With HSE06, we obtain for S_O in β-Ga2O3 (C2/m, No. 12) (charge +3, spin 1/2, on the O site with 3 Ga at a mean 1.91 Å, about C1 symmetry, nucleus: Ga with 5 O at 1.89 to 2.03 Å and 1 S at 2.51 Å, 2.51 Å from the atom with the most spin) (remark: this charge is never the stable one; the sign means little, as η is near 1) a ⁶⁹Ga nuclear quadrupole coupling eQV_zz/h of -10.7 MHz and a η of 0.94.
Calculations on the (Mn_Ga + F_N) complex in alpha-GaN (charge +2, spin 2, about Cs symmetry, nucleus: Ga with 4 N at 1.93 to 1.95 Å, 3.25 Å from the atom with the most spin, mean of 2 alike) with r2SCAN on HSE06 geometries yield a ⁶⁹Ga nuclear quadrupole coupling eQV_zz/h of -6.69 MHz and an integrated spin magnetization in the atom's Voronoi volume of 0.014 electrons.
With PBEsol on HSE06 geometries, we obtain for the (Zn_Ga + W_In) complex in monoclinic InGaZnO4 (indium gallium zinc oxide) (P2/m, No. 10) (Ga and Zn ordered in rows, charge +1, spin 1/2, on the In site with 6 O at a mean 2.19 Å, about C1 symmetry, nucleus: Ga with 5 O at 1.84 to 2.12 Å, 3.63 Å from the atom with the most spin) a ⁶⁹Ga nuclear quadrupole coupling eQV_zz/h of 26.2 MHz and an integrated spin magnetization in the atom's Voronoi volume of 0.003 electrons.